DFT results

zinc-blende ZnSe [F-43m], Ti on Zn's site, charge +2, atom: Zn with 4 Se at 2.42 to 2.58 Å, 4.1 Å from the defect by r²SCAN => QTAIM atomic charge of Zn in the ground state 0.80 e, Δq_Bader(Zn) relative to the pristine bulk 0.00 e
MoC [P-6m2], Zn migration by the vacancy mechanism, on C's site, paired with a vacancy of C by r²SCAN => QTAIM (Bader) net atomic charge of Zn at the saddle point -0.34 e, local magnetic moment on Zn in the transition state 0 μB, V_rel (saddle point) 12.0 Å^3, minimum Zn-Mo distance at the transition state 2.31 Å, minimum Zn-C distance at the transition state 2.83 Å
hydroxylated wurtzite ZnO(0001), with 5.6 bridging OH per nm², surface Zn atom (bonded to 3 O, and to Cl of the adsorbate; 1.3 Å below the adsorbate-free surface's top heavy atom) beside reacted SiHCl3 (split into Cl2HSi (on O) and Cl (on Zn)), coverage 0.92 per nm² by r2SCAN on r2SCAN+rVV10 geometries (remark: the slab has an unscreened polarization field; other products may be lower) => atoms-in-molecules (AIM) charge on Zn in the ground state 1.24 e, Bader charge of Zn with the core hole (hole charge included) 1.82 e
AlN, vacancy–Zn defect pair (Vac_{N}–Zn_{Al}), charge +2, atom: Zn with 3 N at 1.93 to 1.94 Å, part of the defect by r²SCAN => QTAIM atomic charge of Zn in the ground state 0.97 e
excess Zn atom in non-crystalline Ta₄₀W₃₅Si₂₅, initial guess: largest voids, structure relaxed, mean across sites by r²SCAN (remark: a learned potential made the glass) => Bader charge of Zn at the saddle point of the lowest-barrier hop -0.46 e, V_Bader(Zn) at the lowest-barrier saddle point 14.0 Å^3, Zn magnetic moment at the saddle point of the easiest hop 0 μB, d_NN(Zn) at the saddle point of the lowest-barrier hop 2.29 Å